Calculated properties

crystal, space group, system, experimental value, method, result
Ruddlesden-Popper Ba2ZrO4, I4/mmm, "Zn substituting for Zr, 1 in 5", -, HSE06 hybrid DFT, calculated maximum bandgap in the neighbourhood of the Fermi energy 3.510 eV; calculated ε(lowest unoccupied) − ε(highest occupied) 0.765 eV; total magnetization of the cell 2 Bohr magnetons; highest spin moment of any atom 0.666 Bohr magnetons
A15 trichromium silicide, -, -, formation enthalpy = -141.5 kJ/mol (298 K), RPA@r2SCAN, formation enthalpy -0.3 eV/atom